- Y on Si's site in a stack of amorphous SiO2 between Mo(110) electrodes with 1.8 more O per nm², 3.9 Å from the electrode's outer plane at interface 1, in the amorphous SiO2, at a site bonded to 4 O, 8.9×10¹³ per cm²: LAK (remark: one site in one model; the defect moves or rebonds away from this site; includes a wider rearrangement of the stack; not checked against measurements) formation energy at the electrode's Fermi level (against hcp Y and Si) -4.55 eV
- Si(111), with one H on each top Si atom, etch step (*Si)GeH2(OH) → *SiH + GeH(OH)(g) (GeH(OH) leaving), 1.15 nm² cell: r2SCAN+rVV10 zero-point correction to the activation barrier -0.06 eV, zero-point correction to the reaction energy (to the separated products) -0.06 eV
- amorphous In-Ga-Zn oxide (In:Ga:Zn = 3:1:1), O atom (bonded to 2 In and 1 Ga; 3.77 Å from the defect) at an O vacancy (charge 0; the missing O was bonded to 3 In; nearest metals In at 1.9 Å, In at 1.9 Å, In at 2.0 Å, Ga at 3.5 Å and In at 3.8 Å): r2SCAN meta-GGA (remark: not checked against measurements; a learned potential made the glass; with the core hole its sign may differ) initial-state chemical shift of the O 1s binding energy from its mean in the defect-free film 0.20 eV, initial-state O 1s core-level binding energy shift relative to the same atom in the defect-free structure -0.03 eV
- hydroxylated monoclinic ZrO2(-111), with 4.5 bridging OH per nm², (1-ethyl-1,4-cyclohexadiene)(ethylbenzene)ruthenium adsorbed, 1.33 nm² cell: transition-state theory on optB88-vdW//r2SCAN+rVV10 (remark: not checked against measurements) Arrhenius Ea for molecular desorption at 250 °C 1.09 eV, log10[k_des,mol (s⁻¹)] at 150 °C 5.3, log10[k_des,mol (s⁻¹)] at 250 °C 7.8, log10[k_des,mol (s⁻¹)] at 350 °C 9.5, log10[k_des,mol (s⁻¹)] at 450 °C 10.7
- Al/Sc-terminated Al₃Sc(111) with adsorbed ScBr₃: rev-vdW-DF2 (remark: this method missed its lab check) adsorption energy ΔE_ads (exothermic negative) -3.21 eV, formation energy with Sc(s), HBr(g) and H₂(g) as reference states -7.59 eV
- Si–C cleavage reaction SiF₃–CH₃ + 2 HF in water (cluster model of low-k OSG), 3 extra explicit H2O, [preassociated etchant] = 1 M, associative mechanism: PBE0-D3(BJ)/SMD//B3LYP-D4 (remark: this method missed its lab check) Gibbs energy of activation at 25 °C taken as the largest increase from the reactants or any preceding minimum 141.7 kJ mol⁻¹, log10 k (Eyring, per bond, k in s⁻¹, 25 °C, 1 M preassociated etchant) -12.0
- the gas-phase dissociative ionization e⁻ + MoOCl(OtBu) → MoCl(OtBu)⁺ + O + 2 e⁻: B2GP-PLYP-D3(BJ)//ωB97X-D3(BJ) (remark: not checked against measurements) thermochemical reaction threshold ΔE(0 K) 13.93 eV
- amorphous SiOₓ with x = 1.75 (modelled as Si40O70), reaction Si-Si + HF → Si-F + H-Si of one molecule with one Si-Si bond, at one 2.32 Å bond picked as typical, with the attacked Si bonded to 3 O and 1 Si, and the leaving Si to 2 O and 2 Si at angles of 106°, 106° and 117° to the bond: transition-state theory on r2SCAN+rVV10 (remark: not checked against measurements; the glass is a bond-switching model; other bonds change too; no tunnelling or back reaction) pre-exponential factor including the ZPE term at 25 °C (log10 of the value in s⁻¹) 14.5, log10 rate coefficient (s⁻¹, molecule already at the bond, 400 °C) -0.4, log10 of the reaction rate per bond in s⁻¹ at 400 °C, in equilibrium with the gas at 1 bar -7.5, pre-exponential factor including the ZPE term at 400 °C (log10 of the value in s⁻¹) 13.5, log10 rate coefficient (s⁻¹, molecule already at the bond, 900 °C) 5.3, log10 of the reaction rate per bond in s⁻¹ at 900 °C, in equilibrium with the gas at 1 bar -1.8